Simulation summary

According to AM05+U, rhombohedral CoNi2TeO6 (space group R3) has a total magnetic moment per atom of 0.30 μB per atom.
At the WC level, tetragonal Mn2FePd9 (space group P4/mmm) shows a total magnetic moment per atom of 1.12 μB per atom.